DFT results

Crystal, Space group, Functional, Result
tetragonal Cu₃Ga, "I4/mmm, #139", DFT-r2SCAN, crystal density 8.91 g/cc; energy relative to competing phases 7 meV atom⁻¹; cohesive energy of the solid 3.73 eV atom⁻¹; DOS at EF 0.28 per eV per atom
MgZn3Te4, I-42m, DFT-r2SCAN, crystal density 5.08 g/cc; energy relative to competing phases 12 meV atom⁻¹; cohesive energy of the solid 2.57 eV atom⁻¹
tetragonal Hf₄NiBi₂, "I4/mcm, #140", DFT-r2SCAN, crystal density 12.65 g/cc; energy relative to competing phases 10 meV atom⁻¹; cohesive energy of the solid 5.26 eV atom⁻¹; DOS at EF 0.87 per eV per atom
hexagonal Y₂CSe, "P6₃/mmc, #194", DFT-r2SCAN, crystal density 5.49 g/cc; energy relative to competing phases 12 meV atom⁻¹; cohesive energy of the solid 5.99 eV atom⁻¹
tetragonal YZrPd₆, "P4/mmm, #123", DFT-r2SCAN, crystal density 10.27 g/cc; energy relative to competing phases -5 meV atom⁻¹; cohesive energy of the solid 5.18 eV atom⁻¹; DOS at EF 0.19 per eV per atom
CuPt-ordered Ga₂AsP, "R3m, #160", r2SCAN+rVV10, crystal density 4.79 g/cc; energy relative to competing phases 10 meV atom⁻¹; cohesive energy of the solid 3.64 eV atom⁻¹
Li2SnSiS4, I-42m, DFT-r2SCAN, crystal density 3.01 g/cc; energy relative to competing phases 31 meV atom⁻¹; cohesive energy of the solid 3.86 eV atom⁻¹
orthorhombic Cd₂ZnSe₃, "Imm2, #44", r2SCAN+rVV10, crystal density 5.55 g/cc; energy relative to competing phases 7 meV atom⁻¹; cohesive energy of the solid 2.82 eV atom⁻¹
tetragonal Y₂Cu₂In, "P4/mbm, #127", DFT-r2SCAN, crystal density 6.61 g/cc; energy relative to competing phases -24 meV atom⁻¹; cohesive energy of the solid 4.12 eV atom⁻¹; DOS at EF 0.80 per eV per atom
trigonal germanium ditelluride (GeTe₂), "P3̄m1, #164", r2SCAN+D4, crystal density 6.67 g/cc; energy relative to competing phases 107 meV atom⁻¹; DOS at EF 0.51 per eV per atom
V2SiO5, I41/amd, DFT-r2SCAN, crystal density 3.90 g/cc; energy relative to competing phases 4 meV atom⁻¹; cohesive energy of the solid 6.30 eV atom⁻¹
hexagonal Ce₃Au₂Bi₂Sb, "P6₃/mmc, #194", r2SCAN+rVV10, crystal density 9.68 g/cc; energy relative to competing phases 15 meV atom⁻¹; cohesive energy of the solid 4.54 eV atom⁻¹; DOS at EF 0.04 per eV per atom